First-principles data

low-density a-InGaZnO4 model with ρ = 5.24 g·cm⁻³, O atom (bonded to 1 In, 1 Ga and 1 Zn at 1.82 to 2.09 Å), defect-free, quenched sample 7 | LAK on r²SCAN geometries (remark: such values missed their lab check; a learned potential made the glass) | ¹⁷O quadrupole coupling C_Q (eQV_zz/h): 3.83 MHz